Computed values

According to hybrid DFT (HSE06), a vacant actinium site in ZrAc2Cs2Se6 (C2/m, No. 12) has a transition level above valence band (+3/+1) of 0.67 eV, a transition level below conduction band (+3/+1) of 2.01 eV, a transition level above valence band (+1/-1) of 1.10 eV, a transition level below conduction band (+1/-1) of 1.58 eV, a transition level above valence band (-1/-3) of 1.57 eV and a transition level below conduction band (-1/-3) of 1.11 eV.

According to DFT (r2SCAN), a (101)-oriented Hg2Mg surface (I4/mmm, No. 139) (top layer Hg, then Mg) has an outer atoms move out from slab middle (Hg) of 0.06 Å.

According to r2SCAN with HSE06 band edges, As vacancy in Mg2Si2As3P (C2) (site 2a at 0 0.7 0) has a unpaired electrons (charge +3) of 0.00, a unpaired electrons (charge +2) of 1, a unpaired electrons (charge +1) of 0.00, a unpaired electrons (charge 0) of 1 and a unpaired electrons (charge -1) of 0.00.

According to hybrid DFT (HSE06), a defect pair of a nitrogen dopant on a phosphorus site and a nitrogen dopant on a phosphorus site in zinc-blende indium phosphide (remark: shallow levels aren't counted) has an only stable charge of 0 e.